Computed values

In experiments on TiO2 (anatase, I41/amd), the band gap is 3.2 eV (bulk).
Q: What does PBEsol give for baddeleyite-type TiO₂?
A: The theoretical band gap is 2.20 eV.

Task: estimate the PBE result for Sc₆InAlN₈ (Pmmm).
Answer: d_max from Al to its first coordination shell 2.180 angstrom

Task: estimate the PBE result for FePtPdNi (Pmm2).
Answer: electronic DOS in a window of about ±0.4 eV centered on the Fermi energy 0.926 states/eV per atom, spin polarization near the Fermi level -53.45 % and largest local magnetic moment (spin contribution) 3.228 μ_B

Q: What does PBE give for LiZrPt₂ (Fm-3m) (pressurized to 2 GPa)?
A: The V/N is 16.4 Å3/atom.